Computed values

According to hybrid DFT (HSE06), InGe (Fd-3m) has a near-Fermi-level density of states (DOS, window half-width ≈ 0.2 eV) of 0.440 states/eV per atom.

At the DFT (LDA) level, trigonal SrPbCu2As2 (P-3m1, No. 164) shows a near-Fermi-level density of states (DOS, window half-width ≈ 0.2 eV) of 0.227 states/eV per atom.

According to DFT (LDA), cubic Fe (Fm-3m, No. 225) (under 7.5 GPa) (remark: doubtful) has a near-Fermi-level density of states (DOS, window half-width ≈ 0.2 eV) of 1.518 states/eV per atom, a ⟨vF⟩ of 3.986 10⁵ m/s, a G_VRH of 210.8 GPa, a modulus of elasticity (Hill average) of 533.4 GPa, a single-crystal elastic constant C11 of 547.9 GPa and a single-crystal elastic constant C12 of 293.3 GPa. Experimentally, Fe (bcc) at ambient pressure has a Young's modulus of 205 GPa (polycrystal, randomly oriented grains). Experimentally, Fe (bcc, Im-3m) at ambient pressure has a shear modulus of 81 GPa.

According to DFT (r2SCAN), orthorhombic Sr2Si3Ge (Pmm2, No. 25) has a near-Fermi-level density of states (DOS, window half-width ≈ 0.2 eV) of 0.335 states/eV per atom, a free-carrier plasma energy averaged over all directions of 4.727 eV and a ρ0λ averaged over transport directions of 17.91 10⁻¹⁶ Ω m².

According to BEEF-vdW, tetragonal TiNiRu5 (P4/mmm, No. 123) has a near-Fermi-level density of states (DOS, window half-width ≈ 0.2 eV) of 1.348 states/eV per atom.

At the DFT (LDA) level, orthorhombic Ti2Ga (Immm, No. 71) shows a near-Fermi-level density of states (DOS, window half-width ≈ 0.2 eV) of 0.760 states/eV per atom and a ⟨vF⟩ of 2.639 10⁵ m/s.

At the r²SCAN-L level, tetragonal BaSrCa2Pt (P4/mmm, No. 123) shows a near-Fermi-level density of states (DOS, window half-width ≈ 0.2 eV) of 0.735 states/eV per atom.

According to vdW-DF-C09, hexagonal LaPt3Al2 (P6/mmm, No. 191) (shear strain of +4.5% between the [0001] and [11-20] directions) has a near-Fermi-level density of states (DOS, window half-width ≈ 0.2 eV) of 0.335 states/eV per atom, an elastic strain energy of 7.957 meV/atom and a shear stress component of 3.153 GPa.

According to DFT (LDA), orthorhombic TaMoAu2 (Cmmm, No. 65) (with the lattice vectors of TaMoIr2) has a near-Fermi-level density of states (DOS, window half-width ≈ 0.2 eV) of 0.907 states/eV per atom and a ⟨vF⟩ of 3.845 10⁵ m/s.

At the DFT (r2SCAN) level, cubic TiNb (Pm-3m, No. 221) shows a near-Fermi-level density of states (DOS, window half-width ≈ 0.2 eV) of 1.963 states/eV per atom and a ⟨vF⟩ of 3.909 10⁵ m/s.

According to DFT (LDA), quaternary Heusler MnCoNiSn (F-43m, No. 216) (-1% isotropic strain within the (001) plane) has a near-Fermi-level density of states (DOS, window half-width ≈ 0.2 eV) of 0.924 states/eV per atom, a ⟨vF⟩ of 3.103 10⁵ m/s, a degree of spin polarisation around EF of -42.14 % and a highest spin moment of any atom of 3.279 μ_B.

According to mBEEF, cubic ZrIrLiAl (F-43m, No. 216) (with the lattice vectors of ZrIrCuAl) has a near-Fermi-level density of states (DOS, window half-width ≈ 0.2 eV) of 0.925 states/eV per atom and a ⟨vF⟩ of 2.519 10⁵ m/s.

According to DFT (PBEsol), rhombohedral Ca2Ir3As (R-3m, No. 166) has a near-Fermi-level density of states (DOS, window half-width ≈ 0.2 eV) of 0.526 states/eV per atom, a G_VRH of 63.60 GPa, a modulus of elasticity (Hill average) of 168.2 GPa, a single-crystal elastic constant C11 of 275.9 GPa, a single-crystal elastic constant C12 of 107.5 GPa and a single-crystal elastic constant C13 of 99.61 GPa.

According to mBEEF, tetragonal Ca2ZnPtN (P4/mmm, No. 123) has a near-Fermi-level density of states (DOS, window half-width ≈ 0.2 eV) of 0.431 states/eV per atom.

At the LAK level, orthorhombic Al2B3N4Sb (Imm2, No. 44) shows a near-Fermi-level density of states (DOS, window half-width ≈ 0.2 eV) of 0.096 states/eV per atom.

At the DFT (LDA) level, tetragonal Ta2NbNi (P4/mmm, No. 123) shows a near-Fermi-level density of states (DOS, window half-width ≈ 0.2 eV) of 1.045 states/eV per atom and a ⟨vF⟩ of 3.513 10⁵ m/s.

At the TPSS level, cubic Co3PtN (Pm-3m, No. 221) shows a near-Fermi-level density of states (DOS, window half-width ≈ 0.2 eV) of 0.976 states/eV per atom, a degree of spin polarisation around EF of -72.09 % and a highest spin moment of any atom of 1.567 μ_B.

At the WC level, tetragonal ScMn2Si2 (I4/mmm, No. 139) shows a near-Fermi-level density of states (DOS, window half-width ≈ 0.2 eV) of 0.570 states/eV per atom, a degree of spin polarisation around EF of 13.18 % and a highest spin moment of any atom of 1.730 μ_B.

According to rSCAN, TaMoGa (I4mm) has a near-Fermi-level density of states (DOS, window half-width ≈ 0.2 eV) of 0.311 states/eV per atom and a ⟨vF⟩ of 3.687 10⁵ m/s.

At the WC level, AgCuAl (P-3m1) (on the lattice of PtCuAl) shows a near-Fermi-level density of states (DOS, window half-width ≈ 0.2 eV) of 0.217 states/eV per atom.

According to HISS, Hf2Ti2CN3 (P3m1) has a near-Fermi-level density of states (DOS, window half-width ≈ 0.2 eV) of 0.216 states/eV per atom.

At the hybrid DFT (HSE06) level, tetragonal PtPdSi (P4/nmm, No. 129) shows a near-Fermi-level density of states (DOS, window half-width ≈ 0.2 eV) of 0.091 states/eV per atom.

According to AM05, hexagonal Ni3Sn has a near-Fermi-level density of states (DOS, window half-width ≈ 0.2 eV) of 0.579 states/eV per atom.

According to WC, rhombohedral Ti3Nb3Au2 (R32, No. 155) has a near-Fermi-level density of states (DOS, window half-width ≈ 0.2 eV) of 0.671 states/eV per atom.

According to DFT (r2SCAN), monoclinic Sn2GeSi (C2, No. 5) (+2.4% uniaxial deformation along [100]) has a near-Fermi-level density of states (DOS, window half-width ≈ 0.2 eV) of 0.010 states/eV per atom, an elastic strain energy of 4.800 meV/atom and a uniaxial normal stress (compression negative) of 2.272 GPa.

At the rSCAN level, hexagonal AuRh3 (P-6m2, No. 187) (with the lattice vectors of IrRh3) shows a near-Fermi-level density of states (DOS, window half-width ≈ 0.2 eV) of 1.532 states/eV per atom and a ⟨vF⟩ of 3.146 10⁵ m/s.

According to TM, rhombohedral Nb2Mo3 (R-3m, No. 166) has a near-Fermi-level density of states (DOS, window half-width ≈ 0.2 eV) of 0.566 states/eV per atom.

According to MS-PBEl, Mo2TiSi3 (Amm2) (+1.5% uniaxial strain along [010]) has a near-Fermi-level density of states (DOS, window half-width ≈ 0.2 eV) of 0.151 states/eV per atom, an elastic strain energy of 2.992 meV/atom and a uniaxial normal stress (compression negative) of 4.620 GPa.

According to r²SCAN+SOC, rhombohedral TaV2N3 (R32, No. 155) (with the lattice vectors of TaW2N3) has a near-Fermi-level density of states (DOS, window half-width ≈ 0.2 eV) of 0.072 states/eV per atom.

At the mBEEF level, trigonal Y2ZrN3 (P-3m1, No. 164) shows a near-Fermi-level density of states (DOS, window half-width ≈ 0.2 eV) of 0.182 states/eV per atom.

According to DFT (PBEsol), tetragonal MnFeAl2 (P4/mmm, No. 123) (+2% isotropic strain within the (100) plane) has a near-Fermi-level density of states (DOS, window half-width ≈ 0.2 eV) of 0.849 states/eV per atom, a ⟨vF⟩ of 2.491 10⁵ m/s, a degree of spin polarisation around EF of -58.24 %, a highest spin moment of any atom of 2.237 μ_B, an elastic strain energy of 8.578 meV/atom and a mean in-plane stress σ∥ (positive = tensile) of 5.349 GPa.

According to AM05, Hf3Si2 (P4/mbm) (-3% biaxial strain in the (110) plane) has a near-Fermi-level density of states (DOS, window half-width ≈ 0.2 eV) of 0.635 states/eV per atom, an elastic strain energy of 30.92 meV/atom and a mean in-plane stress σ∥ (positive = tensile) of -9.941 GPa.